{"formula": "InGaZnO4 in the amorphous state", "case": "O atom (bonded to 1 In and 3 Zn; 3.09 Å from the defect) at an O vacancy holding two H (charge +2; as one H on metal and a hydroxyl; the missing O was bonded to 2 In and 1 Zn; nearest metals In at 2.0 Å, In at 2.3 Å, Zn at 2.7 Å, Ga at 3.4 Å and Ga at 3.6 Å)", "xc": "DFT (r2SCAN)", "remark": "not checked against measurements; a learned potential made the glass; the structure isn't a minimum in HSE06; without the cell's charged background, about 0.2 eV higher per unit of positive charge; with the core hole its sign may differ", "initial-state O 1s binding-energy shift (relative to its element's mean in the defect-free film) [eV]": 0.20, "initial-state O 1s binding-energy shift (relative to the same atom without the defect) [eV]": 0.28}